{"formula": "gaseous SiCl3(NEtMe)⁺", "case": "doublet, cation of: trichloro(ethylmethylamino)silane", "xc": "ωB97X-D3(BJ)", "vibrational zero-point energy [eV]": 3.187}
{"formula": "gaseous RhCp(CO)(N2)", "case": "name: carbonyl(cyclopentadienyl)(dinitrogen)rhodium", "xc": "ωB97X-D3(BJ)", "vibrational zero-point energy [eV]": 2.763}
{"formula": "gaseous InH(OiPr)⁺", "case": "singlet, cation of: hydrido(isopropoxo)indium", "xc": "ωB97X-D3(BJ)", "vibrational zero-point energy [eV]": 2.849}
{"formula": "gaseous SnOBr2⁻", "case": "doublet, anion of: dibromooxotin", "xc": "ωB97X-D3(BJ)", "vibrational zero-point energy [eV]": 0.084}
{"formula": "gaseous GeH(GeH3)", "case": "name: (germyl)hydridogermanium", "xc": "ωB97X-D3(BJ)", "vibrational zero-point energy [eV]": 0.793, "harmonic wavenumber of the lowest-frequency vibration [1/cm]": 91, "harmonic wavenumber of the highest-frequency mode [1/cm]": 2158}
{"formula": "gaseous AsH(NMe2)⁺", "case": "singlet, cation of: (dimethylamido)hydridoarsenic", "xc": "ωB97X-D3(BJ)", "vibrational zero-point energy [eV]": 2.505}
{"formula": "gaseous SiMe2I", "case": "name: iododimethylsilicon", "xc": "ωB97X-D3(BJ)", "vibrational zero-point energy [eV]": 2.038}
{"formula": "gaseous RhH3⁺", "case": "doublet, rearranged, cation of: rhodium trihydride", "xc": "ωB97X-D3(BJ)", "vibrational zero-point energy [eV]": 0.571}
{"formula": "gaseous CrOCl2", "case": "name: dichlorooxochromium", "xc": "ωB97X-D3(BJ)", "vibrational zero-point energy [eV]": 0.158}
{"formula": "gaseous MoCpCl2⁻", "case": "triplet, anion of: dichloro(cyclopentadienyl)molybdenum", "xc": "ωB97X-D3(BJ)", "vibrational zero-point energy [eV]": 2.324}
{"formula": "gaseous TiEtCl3⁺", "case": "doublet, cation of: trichloro(ethyl)titanium", "xc": "ωB97X-D3(BJ)", "vibrational zero-point energy [eV]": 1.815}
{"formula": "gaseous GaHEt2", "case": "name: diethylhydridogallium", "xc": "ωB97X-D3(BJ)", "vibrational zero-point energy [eV]": 3.711}
{"formula": "gaseous Cu(acac)2", "case": "name: bis(acetylacetonato)copper", "xc": "ωB97X-D3(BJ)", "vibrational zero-point energy [eV]": 6.192}
{"formula": "gaseous AsH2(SiH3)⁺", "case": "doublet, cation of: (silyl)arsine", "xc": "ωB97X-D3(BJ)", "vibrational zero-point energy [eV]": 1.100, "harmonic wavenumber of the lowest-frequency vibration [1/cm]": 101, "harmonic wavenumber of the highest-frequency mode [1/cm]": 2385}
{"formula": "gaseous ZnEt2(NHMe2)⁻", "case": "doublet, in loosely held pieces, anion of: (dimethylamine)diethylzinc", "xc": "ωB97X-D3(BJ)", "remark": "the ion is at best metastable", "vibrational zero-point energy [eV]": 6.022}
{"formula": "gaseous MgCl(OEt)⁺", "case": "doublet, cation of: chloro(ethoxo)magnesium", "xc": "ωB97X-D3(BJ)", "vibrational zero-point energy [eV]": 1.833}